## the gas-phase dissociative electron attachment e⁻ + SbO2Cl → SbO2 + Cl⁻
B2GP-PLYP-D3(BJ)//ωB97X-D3(BJ) results
remark: not checked against measurements
thermodynamic threshold energy at 0 K: -0.91 eV

## gas-phase negative ion formation via e⁻ + TaO(NH2) → Ta(NH2) + O⁻
PBE0-D3(BJ)//ωB97X-D3(BJ) results
remark: not checked against measurements
thermodynamic threshold energy at 0 K: 6.54 eV

## ionizing electron–Ru(CO)3(OH2) collision in the gas phase that yields the Ru(CO)3 cation, a neutral H2O fragment and 2 free electrons
PBE0-D3(BJ)//ωB97X-D3(BJ) results
remark: not checked against measurements
thermodynamic threshold energy at 0 K: 8.40 eV

## CFI⁻ + I dissociation channel of electron attachment to an isolated CFI2 molecule
r²SCAN-D4//ωB97X-D3(BJ) results
remark: not checked against measurements
thermodynamic threshold energy at 0 K: -0.12 eV

## the gas-phase dissociative ionization e⁻ + RhBr(CO)2 → Rh(CO)2 + Br⁺ + 2 e⁻
PBE0-D3(BJ)//ωB97X-D3(BJ) results
remark: not checked against measurements
thermodynamic threshold energy at 0 K: 14.94 eV

## the gas-phase dissociative electron attachment e⁻ + InMe2(NMe2) → InMe2⁻ + NMe2
PBE0-D3(BJ)//ωB97X-D3(BJ) results
remark: not checked against measurements
thermodynamic threshold energy at 0 K: 1.38 eV

## gas-phase dissociative ionization e⁻ + SiCl2(NHtBu) → SiCl2⁺ + NHtBu + 2 e⁻
PBE0-D3(BJ)//ωB97X-D3(BJ) results
remark: not checked against measurements
thermodynamic threshold energy at 0 K: 12.09 eV

## the gas-phase dissociative ionization e⁻ + MnMe(CO)3 → Mn(CO)3 + CH3⁺ + 2 e⁻
r²SCAN-D4//ωB97X-D3(BJ) results
remark: not checked against measurements; a ground state's spin is unsure
thermodynamic threshold energy at 0 K: 12.29 eV